Calculated properties

| crystal | case | functional | remark | result |
|---|---|---|---|---|
| clean (0001) facet of Ru | reaction [C6H5O]* + Hf(NMe2)4 → NMe2* + [C6H5O]Hf(NMe2)3* (Hf(NMe2)4 = tetrakis(dimethylamido)hafnium) at a full inhibitor layer of phenol (bound by phenol → C6H5O* + ½ H2; 2.5 per nm²), less one molecule per cell,, 1.57 nm² cell | rev-vdW-DF2//r2SCAN+rVV10 | not checked against measurements; an unconfirmed saddle | apparent barrier (transition state vs. separated reactants) 0.06 eV; activation energy E_a referenced to the adsorbed state 0.97 eV |
| a-HfO2 with a surface OH coverage of 6.7 per nm² | reaction O-H* + HfCp(OMe)3 → O-Hf(OMe)3* + CpH (HfCp(OMe)3 = (cyclopentadienyl)trimethoxohafnium) at a full inhibitor layer of aniline (bound by aniline + OH* → C6H6N* + H2O; 4.2 per nm²), less one molecule per cell,, 1.19 nm² cell | rev-vdW-DF2//r2SCAN+rVV10 | not checked against measurements; one patch of a glass that a learned potential made | energy of the adsorbed products relative to the separated reactants -0.28 eV; overall energy change of reaction from isolated reactants to isolated products -0.31 eV |
| TiN (100), bare | reaction 2 C2H5S* → C4H10S* + S* at a full inhibitor layer of ethanethiol (bound by EtSH → C2H5S* + ½ H2; 5.0 per nm²), 1.78 nm² cell | rev-vdW-DF2//r2SCAN+rVV10 | r2SCAN+rVV10 missed its lab check on layers' densities and losses; other bonds change too; the products may lie far above their lowest places | reaction energy excluding product desorption 0.21 eV |
| a-SiO2 with a surface OH coverage of 4.1 per nm² | reaction O-[C3H9Si]* + Si(OH)(OtBu)3 → O-Si(OtBu)3* + [C3H9Si]OH (Si(OH)(OtBu)3 = tris(tert-butoxy)(hydroxy)silane) at a full inhibitor layer of (dimethylamino)trimethylsilane (bound by SiMe3(NMe2) + H* → SiC3H9* + C2H7N; 2.8 per nm²), 1.45 nm² cell, gas at 10 Pa | transition-state theory on optB88-vdW//r2SCAN+rVV10 | not checked against measurements; from a constrained structure, not a true saddle; one patch of a glass that a learned potential made; the slab has a lower form; with estimated vibrations | log10 of the rate constant from the adsorbed state in s⁻¹ at 250 °C -20.9 |
| clean (110) facet of Mo | reaction [C12H28NSi]* + MoO2Cl2 → Cl* + [C12H28NSi]MoO2Cl* at a full inhibitor layer of (dimethylamino)dimethyl(octyl)silane (bound by SiMe2(nOct)(NMe2) → SiC12H28N* + ½ H2; 2.6 per nm²), 1.54 nm² cell, gas at 10 Pa | transition-state theory on rev-vdW-DF2//r2SCAN+rVV10 | not checked against measurements; from a constrained structure, not a true saddle; the adsorbed precursor is ionized, so this holds only at about one per cell; the top may be a constrained point on the way into the layer; with estimated vibrations | log10 of the rate constant from the adsorbed state in s⁻¹ at 400 °C 0.3 |
| clean (110) facet of W | dichlorobis(cyclopentadienyl)hafnium adsorbed on a full inhibitor layer of aniline (bound by aniline → C6H6N* + ½ H2; 2.7 per nm²), 1.48 nm² cell | transition-state theory on rev-vdW-DF2//r2SCAN+rVV10 | not checked against measurements; with estimated vibrations | Arrhenius activation energy of molecular desorption at 250 °C 0.67 eV; 150 °C rate constant for desorption as the intact molecule, as log10(k/s⁻¹) 9.6; 250 °C rate constant for desorption as the intact molecule, as log10(k/s⁻¹) 11.2; 350 °C rate constant for desorption as the intact molecule, as log10(k/s⁻¹) 12.2 |
| clean (111) facet of Cu | reaction Hf(NMe2)4 → C8H23HfN4* + H* (by C-H scission; Hf(NMe2)4 = tetrakis(dimethylamido)hafnium) at a full inhibitor layer of octylphosphonic acid (bound by OctPO3H2 → PC8H18O3* + ½ H2; 5.4 per nm²), 1.48 nm² cell, gas at 10 Pa | transition-state theory on r2SCAN+rVV10 | not checked against measurements; a structure isn't fully relaxed; a surface atom is drawn up, over an unknown barrier; from a constrained structure, not a true saddle; its electronic state is in doubt; the final products' energy is unknown; the inhibitors move aside, over an unknown barrier; with estimated vibrations | log10(r_net / s⁻¹) per site at 150 °C, competing reactions neglected -65.8; log10(r_net / s⁻¹) per site at 250 °C, competing reactions neglected -54.3; log10(r_net / s⁻¹) per site at 350 °C, competing reactions neglected -46.4 |
| amorphous Si3N4 surface with 4.3 NH2 nm⁻² and 4.3 NH nm⁻² | reaction Ru(tmm)(CO)3 → Ru(tmm)(CO)2* + CO (Ru(tmm)(CO)3 = tricarbonyl(trimethylenemethane)ruthenium) at a full inhibitor layer of pinacolborane (bound by HBpin + H* → BC6H12O2* + H2; 1.7 per nm²), less one molecule per cell,, 1.16 nm² cell | ωB97M-V//r2SCAN+rVV10 | not checked against measurements; its edge-sharing tetrahedra may be unusually reactive; one patch of a glass that a learned potential made; the slab has a lower form | energy of the adsorbed products relative to the separated reactants -0.29 eV; overall energy change of reaction from isolated reactants to isolated products 0.06 eV |